First-principles data

## siloxane-terminated α-quartz SiO2(0001), gain peak (mostly the umbrella of CH3 bonded to Si) in the infrared difference spectrum (after less before, reacting groups only, field normal to the surface, 20 cm-1 line width) of the step SiMe3(NMe2) → SiMe3* + NMe2*, cell area 1.4 nm²
r²SCAN+rVV10 results
remark: such values missed their lab check in r2SCAN+rVV10; the product may have lower forms
wave number (harmonic): 1272 1/cm